Calculated properties

DFT (LDA) gives Sn4PtTe10 in P-3m1 (under 6 GPa) a theoretical VBM–CBM gap of 0.00 eV.